## β-Ga$_2$O$_3$ (space group C2/m) doped with 6.3×10²⁰ cm⁻³ Sb substituting for 1.67% of the Ga, periodic array of neutral dopants, site beside 6 O, at the undoped r2SCAN lattice, site symmetry m, no spin-orbit coupling
LAK on r²SCAN geometries results
remark: not checked against measurements; another form is close in energy, and other methods may prefer it
theoretical mean energy of the Sb s level in the gap (above the valence band edge): 2.40 eV
theoretical bottom of the Sb s level in the gap (above the valence band edge): 2.29 eV
theoretical top of the Sb s level in the gap (above the valence band edge): 2.42 eV
filling of the Sb s level in the gap: 100 %
share on Sb of the Sb s level in the gap: 35 %

## InGaZnO4 (R3m) with Sb on 11.1% of the In sites (1.4×10²¹ cm⁻³), crystal with Ga and Zn in separate layers, periodic array of neutral dopants, at the undoped r2SCAN lattice, no spin-orbit coupling
LAK on r²SCAN geometries results
remark: not checked against measurements
theoretical mean energy of the Sb s level in the gap (above the valence band edge): 1.64 eV
theoretical bottom of the Sb s level in the gap (above the valence band edge): 1.36 eV
theoretical top of the Sb s level in the gap (above the valence band edge): 1.73 eV
filling of the Sb s level in the gap: 100 %
share on Sb of the Sb s level in the gap: 32 %